We ran transition-state theory on ωB97M-V//r²SCAN+rVV10 on trihydrido(trimethylamine)aluminium adsorbed on methylated amorphous SiO2 (a model of SiOCH), with 2.8 Si-CH3 and 1.4 OH per nm² (1.45 nm² cell) (remark: not checked against measurements; one patch of a glass that a learned potential made; the slab may have a lower form) and found that its Arrhenius desorption activation energy of the intact molecule at 250 °C is 0.68 eV, its log10 of the molecular desorption rate constant in s⁻¹ at 150 °C is 8.3, its log10 of the molecular desorption rate constant in s⁻¹ at 250 °C is 9.9, its log10 of the molecular desorption rate constant in s⁻¹ at 350 °C is 10.9 and its log10 of the molecular desorption rate constant in s⁻¹ at 450 °C is 11.7.